Calculations on a neutral V_Mo center in α-molybdenum diboride (P6/mmm, #191) (periodic cell with 24 atoms) with LDA yield a DOS within ~0.4 eV of EF of 0.463 states/eV per atom.

With r2SCAN+rVV10, we obtain for a Sb_S center (next to 3 Re) in SnReS4 (P-6m2, #187) (sublattice concentration 1/16) a DOS within ~0.4 eV of EF of 0.308 states/eV per atom.

Calculations on HfMoN2 (P-6, #174) with r²SCAN yield a DOS within ~0.4 eV of EF of 0.186 states/eV per atom.

Calculations on YScCo4B4 (P4/mmm, #123) with PBE yield a DOS within ~0.4 eV of EF of 0.457 states/eV per atom.

With PBEsol, we obtain for a S_C center (site 2 of 2) in Hf4C3N (R-3m, #166) (sublattice concentration 1/12) a DOS within ~0.4 eV of EF of 0.206 states/eV per atom.

Calculations on a B_N center (site 3 of 3) in Ti5ZrN6 (P-3m1, #164) (B doping level: 16.7%) with PBE yield a DOS within ~0.4 eV of EF of 0.438 states/eV per atom.

With RPBE, we obtain for NbW3Se8 (Pmm2, #25) a DOS within ~0.4 eV of EF of 0.255 states/eV per atom.

With PBE, we obtain for Si substituting for C (next to 2 Mo, 1 Nb and 3 Zr) in Zr2NbMoC4 (P-1) (1 in 16) a DOS within ~0.4 eV of EF of 0.356 states/eV per atom.

Calculations on a neutral Te vacancy in Nb5Te4 (I4/m) (27-atom cell) with PBEsol yield a DOS within ~0.4 eV of EF of 0.678 states/eV per atom.

With LDA, we obtain for lithium cobalt oxide (P4/mmm, #123) a DOS within ~0.4 eV of EF of 0.732 states/eV per atom, a spin polarization P close to the Fermi level of -52.00 % and a maximum local spin moment of 1.380 Bohr magnetons.

Calculations on a neutral V_Al center (site 3 of 4) in KLaAl8 (C2/m, #12) (periodic cell with 30 atoms) with PBEsol yield a DOS within ~0.4 eV of EF of 0.346 states/eV per atom.

Calculations on O substituting for N in rock-salt ZrN (Fm-3m) (1 in 16) with PBEsol yield a DOS within ~0.4 eV of EF of 0.314 states/eV per atom.

With optB88-vdW, we obtain for a Ta_Nb center in Nb2MoSi6 (C222, #21) (Ta doping level: 25%) a DOS within ~0.4 eV of EF of 0.304 states/eV per atom.

Calculations on a N_S center in HfZrGe2S8 (P422, #89) (N doping level: 6.25%) with PBE (remark: doubtful) yield a DOS within ~0.4 eV of EF of 0.192 states/eV per atom.

Calculations on a neutral V_Cu center in IrCoCuAl3 (P4mm, #99) (periodic cell with 24 atoms) with LDA yield a DOS within ~0.4 eV of EF of 0.361 states/eV per atom and a maximum local spin moment of 0.003 Bohr magnetons.

Calculations on a Rh_Ni center in CoPt2NiAl4 (Amm2, #38) (at a (001) biaxial strain of +1.5% (ordered structure's axes), site fraction 1/4) with PBE yield a DOS within ~0.4 eV of EF of 0.483 states/eV per atom.

With PBE, we obtain for Hf substituting for Ti in TiTaTe4 (P-3m1) (1 in 4) a DOS within ~0.4 eV of EF of 0.517 states/eV per atom.

Calculations on Ti3VC2N2 (R3m, #160) with PBEsol yield a DOS within ~0.4 eV of EF of 0.399 states/eV per atom.

With PBEsol, we obtain for a neutral Mo_Nb center in NbMoB4 (P6/mmm, #191) (periodic cell with 24 atoms) a DOS within ~0.4 eV of EF of 0.414 states/eV per atom.

Calculations on Sn substituting for Al (site 3 of 3) in TiTaAl6 (Cmmm) (under +1.5% of biaxial strain in the (001) plane ({110} on the underlying tetragonal axes), 1 in 24) with LDA yield a DOS within ~0.4 eV of EF of 0.292 states/eV per atom.

With PBE, we obtain for Ta6In5 (P6_3/mmc, #194) a DOS within ~0.4 eV of EF of 0.510 states/eV per atom.

Calculations on In3AsSb2 (P3m1) with PBE (remark: doubtful) yield a DOS within ~0.4 eV of EF of 0.054 states/eV per atom.

With LDA, we obtain for Sb substituting for Te (site 1 of 3) in MoVSeTe3 (P3m1) (1 in 12) a DOS within ~0.4 eV of EF of 0.565 states/eV per atom, a spin polarization P close to the Fermi level of -11.73 %, a net spin magnetization integrated over the cell of 2.892 Bohr magnetons and a maximum local spin moment of 0.918 Bohr magnetons.

Calculations on an Al_Si center (site 4 of 4) in TiTaSi4 (C2, #5) (sublattice concentration 1/20) with PBE yield a DOS within ~0.4 eV of EF of 0.385 states/eV per atom.

With PBE, we obtain for ordered Sn0.375Ge0.625 (R3, #146) a DOS within ~0.4 eV of EF of 0.393 states/eV per atom.

Calculations on a Zr_Ti center in Hf3TiAl2C2 (P3m1, #156) (sublattice concentration 1/4) with PBEsol yield a DOS within ~0.4 eV of EF of 0.344 states/eV per atom.

Calculations on a P_O center in infinite-layer SrFeO2 (P doping level: 6.25%) with LDA yield a DOS within ~0.4 eV of EF of 0.559 states/eV per atom, a spin polarization P close to the Fermi level of -48.91 %, a net spin magnetization integrated over the cell of 24.94 Bohr magnetons and a maximum local spin moment of 2.892 Bohr magnetons.

Calculations on PdPtTe2 (R3m) with LDA yield a DOS within ~0.4 eV of EF of 0.492 states/eV per atom.

With r²SCAN, we obtain for a Cl_S center in ordered CdS0.5Se0.5 (P4/nmm, #129) (sublattice concentration 1/8) a DOS within ~0.4 eV of EF of 0.061 states/eV per atom.

Calculations on IrRh2Co9 (P-62m, #189) with PBE yield a DOS within ~0.4 eV of EF of 1.125 states/eV per atom, a spin polarization P close to the Fermi level of -33.75 %, a maximum local spin moment of 1.771 Bohr magnetons and a ΔE_mix vs. P-6m2 IrCo3 and P-6m2 RhCo3 of -2.756 meV atom⁻¹.

Calculations on CoCu (P4/mmm, #123) with revTPSS yield a DOS within ~0.4 eV of EF of 0.847 states/eV per atom, a spin polarization P close to the Fermi level of -63.43 % and a maximum local spin moment of 1.784 Bohr magnetons.

Calculations on a neutral Hf-on-Si antisite (next to 6 Hf and 2 Si) in C49 HfSi2 (Cmcm) (30-atom cell) with r²SCAN yield a DOS within ~0.4 eV of EF of 0.245 states/eV per atom.